First-principles data

Compound  Space group  Case  Functional  Result
ordered CdSe0.5S0.5  -  nanosheet  HSEsol  calculated band gap 1.18 eV
Th2N2Se  I4/mmm  -  SevenNet-0+D3(BJ) (machine-learned potential)  shear modulus (Hill average) 26.67 GPa; Young's modulus (Hill average) 72.71 GPa; elastic constant C11 176.4 GPa; elastic constant C12 58.71 GPa; elastic constant C13 51.52 GPa; elastic constant C33 130.7 GPa